Simulation summary

With DFT-r2SCAN, we obtain for a (101̄7) slab of PtRh₂Sn₄ in R3̄m a work function of 4.5 eV.
Calculations on Co₄HoNi in P6̄m2 with DFT-r2SCAN yield a density of 9.40 g/cm³, an energy above competing phases of 49 meV/atom and a states at Fermi level of 0.62 per eV per atom.
Calculations on NaHgGe in P21/c with DFT (LDA) yield a formation energy of -0.2 eV/atom.
Calculations on Al₈Mn₄Tb in I4/mmm with DFT-r2SCAN yield a shear modulus of 83 GPa and a Young's modulus of 193 GPa.
With DFT-r2SCAN, we obtain for a (2 0 1̄) slab of Fe₆Ga₅ in C2/m a work function of 4.2 eV.
With DFT-HSE06, we obtain for BiO₄Sc in I4₁md a theoretical least direct gap of 1.52 eV, a theoretical band gap with spin-orbit coupling of 1.56 eV, a density of 6.87 g/cm³ and an energy above competing phases of 68 meV/atom.
With DFT-PBEsol, we obtain for eta-Ta2N3 in Pnma a net magnetic moment of 0.0 μB/atom.
With DFT-r2SCAN, we obtain for a (0 0 1) slab of Mo₂NbTc in Pmmm a surface energy of 3.0 J/m2.
With r2SCAN+rVV10, we obtain for a (0 0 1) slab of O₆Sc₅ in C2/m a work function of 3.3 eV.
With DFT-r2SCAN, we obtain for AlCuZr in Imma a volume of 16 Å³/atom.
Calculations on Rh₅Ti in P4/mmm with DFT-r2SCAN yield a shear modulus of 145 GPa and a Young's modulus of 368 GPa.
With DD-r2SCANH with spin-orbit coupling, we obtain for Ba3SrTa2O9 in P63/m an excess of the least direct gap over the band gap by DD-r2SCANH of 0.04 eV.
With r2SCANh, we obtain for CdCu₁₆S₃₂Si₈Zn₇ in Cm a volume of 18 Å³/atom.
Calculations on a (1 1 2) slab of LaMn₂NP in Cmcm with DFT-r2SCAN (remark: on (112), nearest to Mn) yield a barrier to splitting gaseous H2 in r2SCAN of 0.05 eV.
Calculations on AgHf₇O₁₆ in P1 with DFT-HSE06 yield a theoretical band gap of 1.4 eV.
With DFT-r2SCAN, we obtain for a (0 0 1) slab of Ta₆TiW₅ in Immm a surface energy of 2.9 J/m2.